First-principles data

monoclinic HfO2 (P21/c), Y on Hf's site next to interstitial H, charge +1, spin 1/2, about C1 symmetry, nucleus: Hf with 7 O at 2.04 to 2.23 Å, 2.14 Å from the atom with the most spin; HSE06; net spin on the atom (in its Voronoi cell): -0.014 electrons; net s spin on the atom (in its PAW sphere): -0.001 electrons; net p spin on the atom (in its PAW sphere): -0.001 electrons; net d spin on the atom (in its PAW sphere): -0.015 electrons
4H-SiC (P63mc), S on C's site next to interstitial C, 4H polytype, charge +1, spin 1/2, on the hexagonal site of C, about C1 symmetry, nucleus: C with 1 C at 1.42 Å and 2 Si at 1.73 to 1.97 Å, part of the defect and with the most spin; r2SCAN on HSE06 geometries; net spin on the atom (in its Voronoi cell): 0.529 electrons